Crystal, Symmetry, System, expt., Functional, Remark, Result
CoIrMn2, "C2/m, no. 12", at 7.5 GPa, -, GGA-PBEsol, not the ground state, length of lattice vector a 8.239 Å; unit-cell edge length b 2.543 Å; lattice parameter c 4.274 Å; density 13.62 g/cm^3; mean nearest-neighbor separation 2.406 Å
PtS2, "P-3m1, no. 164", -, -, GFN1-xTB (tight binding), -, lowest ω_opt(Γ) (< 0 if imaginary) -264.9 cm⁻¹
HfTa2NbC4, Cmmm, -3% uniaxial strain along [100], -, PET-OMat-S (machine-learned potential), -, volume per atom 11 Å3/atom
ZrCu, R-3m, -, "ZrCu (amorphous, metallic glass): density 7.33 g/cm³", GGA-PBE, -, density 6.973 g/cm^3; mean nearest-neighbor separation 2.836 Å; length of lattice vector a 3.116 Å; lattice parameter c 13.15 Å; mean distance d_avg of the 12 nearest atoms from the Zr site 2.976 Å